Simulation summary

When RuRh3 (space group Cmmm) is calculated with PET-MAD-S 1.6 (machine-learned potential), the bulk modulus is 255 GPa.
When FeCoB2 (space group Imm2) is calculated with MACE-MPA-0 (machine-learned potential), the bulk modulus is 211 GPa.
We ran PET-OMat-S (machine-learned potential) on Ru2CuAl (space group Fm-3m) and found that its bulk modulus is 200 GPa.
When Al9Mo2Ru (space group P312) is calculated with GGA-PBEsol, the bulk modulus is 143 GPa.